DD-RSH-CAM predicts that Mg2SeTe (R-3m, no. 166) (+1% uniaxial strain along [1-100]) has a theoretical minimum direct energy gap of 2.067 eV.
PET-MAD-S 1.6+D3(BJ) (machine-learned potential) gives CsKPRb (F-43m, no. 216) a Hill shear modulus of 2.39 GPa, an aggregate Young's modulus Y (VRH) of 6.88 GPa, a C11 of 21.32 GPa, a C12 of 17.95 GPa, a C44 of 3.02 GPa and a Poisson's ratio (Voigt–Reuss–Hill average) of 0.440.